Simulation summary

We ran HSE06+D3(BJ) on C34H24Se2 (space group C2/c) and found that its calculated band gap is 1.2 eV.
We ran PET-OMat-S+D3(BJ) (machine-learned potential) on AgLiIn$_2$Te$_4$ (silver lithium indium telluride) (space group Aem2) and found that its enthalpy of formation is -0.4 eV per atom.
We ran hybrid DFT (HSE06) on SrLiSb (space group P63/mmc) and found that its Debye characteristic temperature from elastic data is 282.5 K.
We ran hybrid DFT (HSE06) on Sr$_2$LaTaO$_6$ (strontium lanthanum tantalum oxide) (space group R$\bar{3}$) (fixed Ba$_2$LaTaO$_6$ cell) and found that its bulk modulus K is 100 GPa.
We ran hybrid DFT (HSE06) on ordered FeIn$_{0.5}$Ga$_{1.5}$Se$_4$ (space group C2) (antiferromagnetic order between adjacent (001) planes) and found that its magnetization M is 0.0 μB/atom.
When the Nb-Al compound Nb$_3$Al$_2$ (space group P4/mbm) (pressure: 5 GPa) is calculated with MS2, the calculated band gap is 0.0 eV.
We ran DFT (r2SCAN) on the Ta-Mn-Ir-Ni compound TaMnIrNi (space group Pmmm) and found that its calculated band gap is 0.0 eV.
We ran BEEF-vdW on FePd2Ni5 (space group I4/mmm) (at 1.5 GPa) and found that its magnetization M is 0.8 μB/atom.